First-principles data

Pu6VO12 (space group R-3) was studied in r²SCAN, where its theoretical band gap in the semiconducting spin channel equals 4.12 eV. Within r2SCAN+rVV10, Np2UCs2Te6 (space group #12) is found to have a theoretical band gap in the semiconducting spin channel of 2.29 eV.